PBEsol gives N at an interstitial site neighboring an Al monovacancy (N_i–V_Al) in Al8Mo3 (C2/m) (V_Al(4i) whose nearest Al neighbor lies at 2.65 Å, β = 101°) (remark: not checked against measurements) a formation energy relative to the most stable N site in the extreme Al-rich limit, where a native defect has zero formation energy of 2.29 eV, a formation energy relative to the most stable N site in the extreme Mo-rich limit, where a native defect has zero formation energy of 1.34 eV and an E_f − E_f,min for N sites at mid-range chemical potentials of 1.80 eV.

rev-vdW-DF2//r2SCAN+rVV10 predicts that the reaction WF6 → WF5* + F* (dissociative adsorption) on bare GaN(10-10) (0.99 nm² cell) (remark: r2SCAN+rVV10 missed its lab check on barriers; a higher saddle may lie on the way; the saddle covers only a later part of the step; the saddle covers only part of the step) has a backward reaction barrier of 0.09 eV.

LAK on r2SCAN geometries predicts that a Zn atom (neighbours O at 1.86, 1.92, 2.05 and 2.28 Å; nearest metal Ga at 2.73 Å; 1.53 Å from the defect) at an O vacancy (charge +2; the missing O was bonded to 2 Ga and 1 Zn; nearest metals Zn at 1.5 Å, Ga at 2.1 Å, Ga at 2.9 Å, Zn at 3.1 Å and Ga at 3.3 Å) in amorphous Ga-Zn-O with Ga:Zn = 1:1 (remark: such values missed their lab check; a learned potential made the glass; includes a lasting rearrangement of the glass; the sign means little, as η is near 1) has an electric quadrupole interaction constant C_Q(⁶⁷Zn) of 35.1 MHz and an EFG tensor asymmetry of 0.88.

DD-PBE0 on HSE06 geometries predicts that substitutional Mg on the Hf site neighboring substitutional N on the O site (Mg_Hf–N_O) in o-HfO2 (Pca21) (charge +2, spin 1/2, on the O site with 3 Hf at a mean 2.10 Å, about C1 symmetry, nucleus: O with 1 N at 1.36 Å, 2 Hf at 2.24 to 2.39 Å and 1 Mg at 2.36 Å, 1.36 Å from the atom with the most spin) (remark: the electron may be partly the host's own) has a ¹⁷O Fermi contact term of -17.4 MHz, an A_dip(¹⁷O) (A∥ = A_iso + 2A_dip) of -24.5 MHz, a nuclear quadrupole coupling constant of ¹⁷O of -12.7 MHz and a net spin within the atom's Voronoi cell of 0.131 electrons.

r2SCAN on HSE06 geometries predicts that substitutional Ga on the Si site neighboring substitutional Sc on the Si site (Ga_Si–Sc_Si) in 4H-SiC (4H polytype, charge -1, spin 1/2, on the hexagonal site of Si and the quasi-cubic site of Si, about Cs symmetry, nucleus: C with 3 Si at 1.82 to 1.85 Å and 1 Sc at 2.10 Å, 3.59 Å from the atom with the most spin, mean of 2 alike) has a net spin within the atom's Voronoi cell of 0.030 electrons.

r2SCAN+rVV10 predicts that a vacuum-separated ZrO2 (101) slab containing 6 cation planes and constructed from the tetragonal structure (space group P42/nmc) (indexed on a 3.6 × 3.6 × 5.2 Å cell, with 2 H2O taken up on each face, doped with 2 N for O and 1 O vacancy per 45 Å² cell, dopants in the outermost cation layer) (remark: not checked against measurements) has a mean number of cations bound to NH2 of 1.5, a mean bond length of NH2 of 2.21 Å, a mean Bader charge of NH2 of -0.61 e, a d_min(N–N) of 3.01 Å, a minimum distance r_min from N to the O vacancy site of 2.13 Å and an average bond vector change in regions remote from the dopants of 0.02 Å.

PBEsol predicts that a random distribution of F on the Cu sublattice of Cu (Fm-3m) (N_defects/N_sites = 2.9/100) (remark: many defects may have changed form on relaxing) has a closest F···F contact of 2.45 Å, a shortest F–Cu distance of 2.08 Å and a closest Cu···Cu contact of 2.43 Å.

RPBE//rev-vdW-DF2 predicts that atomic Ru adsorbed on Al/Ru-terminated RuAl(110) (remark: the same calculation in rev-vdW-DF2 missed its lab check) has a formation energy relative to the Ru bulk phase of 1.42 eV.

rev-vdW-DF2 predicts that the reaction Ni(iPr-dad)2* → Ni(iPr-dad)* + iPr-dad* on Ni/Si-terminated NiSi(111) precovered with 7.8 Ni per nm² (1.54 nm² cell, iPr-dad: 1,4-diisopropyl-1,4-diazabutadiene) (remark: this method missed its lab check on clean surfaces' barriers; the clean surface's value is doubtful; DFT didn't follow the whole path; it binds differently on the clean surface) has a ΔEa,app (covered − clean), with gas-phase reference states of -0.26 eV.

HSE06 predicts that substitutional Ni on the Al site (Ni_Al) in alpha-Al2O3 (R-3c) (charge -1, spin 1, about C3 symmetry, nucleus: Al with 6 O at 1.86 to 1.98 Å, 3.49 Å from the atom with the most spin, mean of 3 alike) has a ²⁷Al quadrupolar coupling constant of -4.08 MHz, an asymmetry parameter of the electric-field-gradient (EFG) tensor of 0.44 and a net spin within the atom's Voronoi cell of 0.001 electrons.

LAK with a full core hole on r2SCAN geometries predicts that an O atom (neighbours Ga at 1.85 Å (which has 5 O), Ga at 1.93 Å (5 O), In at 2.18 Å (5 O)) in amorphous In-Ga-O with In:Ga = 1:2 (quenched structure 1, no defects, broadening of 1 eV, energy axis shifted so the ZnO peak matches experiment) (remark: not checked against measurements; a learned potential made the glass) has a σ_peak (O K-edge absorption, 1st of 3 peaks) of 1.20 Mb, an oxygen K-edge photoabsorption cross section at peak 2 of 3 of 0.44 Mb and a maximum cross-section of the 3rd of 3 peaks in the O K-edge absorption spectrum of 0.48 Mb.

r2SCAN gives an In atom (bonded to 6 O; 3.93 Å from the defect) at interstitial H (charge -1; as H on metal; nearest metals Zn at 1.7 Å, In at 1.9 Å, Zn at 2.9 Å, Zn at 3.4 Å and Ga at 3.5 Å) in a-InGaZnO (In:Ga:Zn = 2:1:3) (remark: not checked against measurements; a learned potential made the glass; usually not the lowest form at this charge; includes a lasting rearrangement of the glass; without the cell's charged background, about 0.2 eV higher per unit of positive charge; with the core hole its sign may differ) an initial-state In 1s core-level shift (CLS) from the mean In binding energy in the defect-free film of -0.39 eV and an initial-state In 1s core-level shift (CLS) from the same atom's binding energy in the pristine structure of -0.16 eV.

rev-vdW-DF2 predicts that the reaction Al(CH3)Br* → Al(CH3)* + Br* on Al-terminated D023-ZrAl3(110) (remark: this method puts whole depositions too far uphill) has a ΔrE for separately adsorbed species of -0.09 eV.

r2SCAN gives Mn substituting for Co at the coincidence interface of Si-terminated CoSi2(111) with Ta-terminated WC-type TaN(0001) (one solute atom per 0.86 nm², matched at 7:12 surface cells, rotated by 10.9°, TaN strained by -2.2% and -2.2%) (remark: this method missed its lab check; an idealized interface, with no sites tried inside the TaN; the conductor would break within itself first) a Rice-Wang strengthening energy per solute atom (positive = strengthening, negative = embrittling), solute remaining on the CoSi2 surface of 0.29 eV and a change in work of separation per unit area, solute on the CoSi2 fracture surface of 0.05 J/m^2.

harmonic transition-state theory on RPBE//rev-vdW-DF2 gives the reaction Ir(hfac)(CO)2* → Ir(CO)2* + hfac* on Ir(111) precovered with 7.4 Si per nm² (1.61 nm² cell, hfac: hexafluoroacetylacetonate) (remark: only an estimate, as no saddle converged; may be too fast, as any rise to the separated fragments isn't counted) a reactive sticking coefficient at 300 °C (log10) of -10.9.

CCSD(T)//ωB97X-D3(BJ) gives HfCl3(AsH3)⁺ formation from gas-phase HfCl4(AsH3) (e⁻ + HfCl4(AsH3) → HfCl3(AsH3)⁺ + Cl + 2e⁻) (remark: not checked against measurements) a 0 K thermochemical threshold energy of 11.21 eV.

RPBE//rev-vdW-DF2 gives the splitting of surface-bound SiH3Cl into adsorbed SiH2Cl and one hydrogen adatom on the silicon-terminated (10-12) face of TaSi2 precovered with 7.9 bromine atoms per square nanometer (in-plane cell area 1.53 nm²) (remark: not checked against measurements; the surface itself rearranges; an adsorbed state may be short-lived; the layer rearranges into a higher form than its reference, and a lower one may exist; the layer has a lower arrangement that the search missed; may include a further rebuilding of the surface) a ΔrE for separately adsorbed species of 0.94 eV.

PBEsol (partly with r2SCAN force constants) + T-matrix predicts that Cu at an interstitial site (Cu_i) in Si-I (electrically neutral, paramagnetic with 1 unpaired e⁻) (remark: not checked against measurements; leaves out scattering by the defect's spin or reorientation; sensitive to a small gap between the defect's levels) has a lowest resonance frequency in phonon scattering from the phase shifts, including broad resonances of 1.9 THz.

r2SCAN+rVV10 gives a wurtzite-phase AlN(0001) film with top and bottom RhAl(110) electrodes shorted together (8 cation planes thick, CsCl-type RhAl strained to fit the film, abrupt single-domain model, polarized from bottom to top, with one N vacancy in the outermost layer at the bottom interface, one per 83 Å², neutral cell, planes counted from the interface that the polarization points away from) (remark: not checked against measurements; the electrode is strained by up to 6.4%; an electrode reconstructed) a layer-resolved out-of-plane cation–anion polar shift (cation layer 7) of 0.59 Å and a layer-resolved out-of-plane cation–anion polar shift (cation layer 8) of 0.62 Å.

HSE06 ΔSCF on r2SCAN geometries predicts that an O atom (neighbours Ga at 1.95 Å (which has 5 O), In at 2.13 Å (6 O), In at 2.16 Å (6 O), In at 2.22 Å (6 O)) in amorphous In-Ga-O with In:Ga = 2:1 (quenched, defect-free, sample ID 7) (remark: not checked against measurements; a learned potential made the glass) has an O 1s core-level shift (CLS) from the mean O binding energy in the pristine film of 0.19 eV.

HSE06 + one-dimensional multiphonon theory gives an O monovacancy (V_O) in alpha-BeO (μ_tot(q = +2) = 0 μB, μ_tot(q = +1) = 1 μB) (remark: such values missed their lab check badly, and real capture can be far faster) a direct multiphonon hole capture cross-section at 300 K, charge state +1 of 2.4e-24 cm², a direct multiphonon hole capture cross-section at 450 K, charge state +1 of 1.9e-23 cm², a direct multiphonon rate coefficient for hole capture at T = 300 K into the defect with initial charge q = +1 of 2.3e-17 cm³/s and an activation energy of the hole capture cross section near 300 K for charge state +1 of 0.12 eV.

DD-PBE0 on HSE06 geometries gives W on Hf's site next to Y on Zr's site in HfZrO4 (Pc) (polar orthorhombic phase, Hf and Zr in alternate (001) planes, charge -1, spin 1, about C1 symmetry, nucleus: O with 1 W at 2.08 Å, 2 Zr at 2.14 to 2.25 Å and 1 Hf at 2.26 Å, 2.08 Å from the atom with the most spin) a ¹⁷O Fermi contact term of 0.63 MHz, an A_dip(¹⁷O) (A∥ = A_iso + 2A_dip) of 2.62 MHz, a nuclear quadrupole coupling constant of ¹⁷O of -2.59 MHz and a net spin within the atom's Voronoi cell of 0.063 electrons.

PBEsol on r2SCAN+rVV10 geometries gives a free-standing (100) film of 6 cation layers cut from polar orthorhombic (Pca21) Hf0.5Zr0.5O2 (polar axis c, Hf and Zr in alternate planes, 1×2 cell, bare, doped with 1 Y for Hf and 1 interstitial H per 51 Å² cell, dopants in the outermost cation layer at the face with the lower vacuum level before doping) (remark: not checked against measurements; the doped film is only metastable) a solution energy for uptake of bixbyite Y2O3 and H2O and release of monoclinic HfO2 of -1.332 eV per Y and a Δ(ΔE_vac) on doping (higher minus lower vacuum-level face of the undoped film) of 1.21 eV.

HISS predicts that substitutional Ag on the In site (Ag_In) in cubic InP (F-43m) (μ_tot(q = -1) = 1 μB, μ_tot(q = -2) = 0 μB) (remark: such values missed their lab check) has an Eem for electron capture at q = -1 (vertical, if radiative) of 0.80 eV, a vertical photoionisation energy for electron release from charge state -2 of 1.13 eV, a vertical transition energy for radiative hole capture, initial charge state -2 of 0.60 eV and a vertical absorption energy for exciting a valence band electron to the defect at charge -1 of 0.93 eV.